Simulation summary

Task: estimate the r2SCAN+rVV10 result for a free-standing (101) film of 6 cation layers cut from tetragonal (P42/nmc) HfO2 (indexed on a 3.6 × 3.6 × 5.2 Å cell, bare, doped with 2 Sm for Hf and 1 O vacancy per 45 Å² cell, dopants in the outermost cation layer) (remark: this method missed its lab check; the doped film is only metastable; the doped film is only metastable with the dopants in the middle).
Answer: segregation energy from the film's middle (negative if favorable) -0.924 eV per Sm